Crystal	Symmetry	System	Functional	Remark	Result
triclinic Br5CaClCr	#1	-	PBEsol+DMFT	-	maximum long-time d-shell magnetic moment in the paramagnetic phase 3.154 μB; largest equal-time local magnetic moment of any d shell 3.380 μB
monoclinic S2Se4TeZn7	#8	-	PET-OMAD-S (machine-learned potential)	-	incompressibility 63 GPa
monoclinic Mo2SeTe3	#6	uniaxially strained by -1.5% along [100]	r2SCAN+D3(BJ)	-	wavenumber of the lowest-lying optical phonon at the Brillouin zone centre (negative if imaginary) 99.85 1/cm
tetragonal BIn3P4	#115	-	PET-OMAD-S (machine-learned potential)	-	C44 43.52 GPa; Poisson's ratio (Voigt–Reuss–Hill average) 0.299; Vickers hardness predicted by an empirical model 5.465 GPa; v_L (polycrystal) 5.207 km s⁻¹; shear sound speed (polycrystalline) 2.786 km s⁻¹; Θ_D (elastic) 334.0 K
cubic hafnium titanium phosphide HfTi3P4	#221	lattice fixed to that of HfZr3P4	r2SCAN-L	-	average DOS within approximately ±0.2 eV of the Fermi level 0.795 states/eV per atom
tetragonal ruthenium silicide Ru2Si3	#139	lattice fixed to that of Ru2Al3	PBEsol+SOC	-	average DOS within approximately ±0.2 eV of the Fermi level 0.871 states/eV per atom
tetragonal lead zinc oxide PbZn3O4	#115	-	BLYP	doubtful	average high-frequency dielectric constant 5.986; mean long-wavelength refractive index 2.447
orthorhombic PtRh2Ga intermetallic	#65	-	PET-MAD-S 1.6 (machine-learned potential)	-	Hill shear modulus 97.67 GPa; E_Hill 256.6 GPa; Poisson's ratio (Voigt–Reuss–Hill average) 0.313; v_L (polycrystal) 5.092 km s⁻¹; shear sound speed (polycrystalline) 2.655 km s⁻¹; Θ_D (elastic) 366.1 K
tetragonal Zr7Mo intermetallic	#123	-	DFT-PBEsol	-	average DOS within approximately ±0.2 eV of the Fermi level 1.551 states/eV per atom
Hf3ZrTi2N6	P4/mmm	-	HISS+SOC	-	theoretical band gap 0.00 eV
trigonal lithium silver iridium chloride Li2AgIrCl6	#164	-	DFT-PBEsol	-	total (electronic + ionic) dielectric constant 5.9
rhombohedral As5B2Ga3	#160	-	DFT-HSE06	-	theoretical direct gap E_g,dir 0.836 eV